DFT results

We ran SevenNet-0 (machine-learned potential) on the magnesium rhodium cobalt carbide MgRhCo2C (space group P4/mmm, no. 123) (biaxial ε_∥ = +1.5%, (001) plane) and found that its average volume per atom is 12.0 A^3/atom. We ran r2SCAN on the magnesium zinc cobalt sulfide MgZnCo4S8 (space group F-43m, no. 216) (biaxial ε_∥ = -2%, (111) plane) and found that its average volume per atom is 15.7 A^3/atom. When ordered Sn0.5Ge0.1875Si0.3125 (space group Pm, no. 6) is calculated with PET-OMAD-S (machine-learned potential), the enthalpy of formation is 0.11 eV per atom. When Cd3 Hg2 Se2 Te3 (space group Cm, no. 8) is calculated with PBEsol (remark: doubtful: it relaxed to a cell whose proportions differ from the given one's by over 8%), the enthalpy of formation is -0.32 eV per atom. When Zn2CdMg4STe6 (space group Cm) is calculated with r2SCAN, the hole conductivity effective mass (directional harmonic mean) is 0.413 mₑ. We ran r2SCAN+rVV10 on Se5 Sn4 Te3 Zn4 (space group Cmm2, no. 35) and found that its enthalpy of formation is -0.40 eV per atom. When the tin platinum selenide SnPt3Se8 (space group P-3m1, no. 164) is calculated with LDA, the mean density of states in a window of roughly ±0.4 eV centred on E_F is 0.205 states/eV per atom. When the tantalum vanadium tin selenide Ta2VSnSe8 (space group P3m1, no. 156) (-2% uniaxial strain parallel to [11-20]) is calculated with optB88-vdW, the theoretical electronic band gap is 0.00 eV. When the potassium niobium vanadium sulfide K2NbVS4 (space group P-6m2, no. 187) is calculated with PBEsol, the theoretical electronic band gap is 0.24 eV. We ran r2SCAN on intermetallic WMoIrCu (space group Pmm2, no. 25) (under an applied pressure of 5 GPa) and found that its theoretical electronic band gap is 0.00 eV. We ran PBEsol on MnFe3Co2Ni2 (space group Amm2) (at 20 GPa) and found that its mean density of states in a window of roughly ±0.2 eV centred on E_F is 1.151 states/eV per atom, its spin polarization near the Fermi level is 23.71 % and its largest local spin magnetic moment μ_spin is 2.041 μB. When intermetallic TaRuFeTl (space group F-43m, no. 216) is calculated with r2SCAN, the ρ is 14.59 g/cm^3, the average nearest-neighbor distance is 2.716 Å, the a is 6.272 Å and the mean distance d_avg of the 8 nearest atoms from the Tl site is 2.716 Å.